Computed values

[GGA-PBEsol] Fe2CoPd [P4/mmm], -1.5% biaxial strain in the (001) plane: density of electronic states g(E) within roughly 0.2 eV on either side of the Fermi level = 0.814 states/eV per atom, mean carrier speed at the Fermi energy = 3.213 10⁵ m/s, spin polarisation of the electronic states near the Fermi level = -59.61 %, largest on-site spin moment = 2.771 Bohr magnetons, ΔE vs. the undeformed cell = 4.131 meV/atom, mean biaxial stress (tension positive) = -2.991 GPa
[GGA-PBEsol] La4 O12 Ti3 [R-3], -2.25% biaxial strain in the (0001) plane, other dimensions held: effective mass of electrons = 1.48 mₑ
[GGA-PBEsol] Cl4 Cr1 Cs2 [I4/mmm], -1% biaxial strain in the (001) plane: calculated VBM–CBM gap = 0.0 eV
[GGA-PBE] Ag2 Ba1 Te4 Zr1 [Cmm2] (remark: without LO-TO splitting): ω_max(Γ) = 233 1/cm
[GGA-PBEsol] Bi1 In1 Se2 Te1 [R3m]: hole conductivity effective mass (directional harmonic mean) = 0.409 mₑ
[vdW-DF-C09] Ge2N2O [Cmc21], -1% uniaxial strain along [001]: calculated VBM–CBM gap = 2.6 eV
[GGA-PBEsol] B1 Ga1 P2 [P3m1], +0.8% biaxial strain in the (0001) plane (remark: without LO-TO splitting): ω_max(Γ) = 704 1/cm
[GGA-PBEsol] C7 Sn1 [P-43m]: mean atomic volume = 8 Å^3/atom